compound; space group; system; theory; remark; diffusion barrier along [001] without ZPE correction [eV]; migration energy E_m along [001] including zero-point energy [eV]
Ru; P63/mmc; F migration by the interstitial mechanism; r2SCAN meta-GGA; "not checked against measurements; reaching this path from the most stable site may cost more"; 0.56; 0.54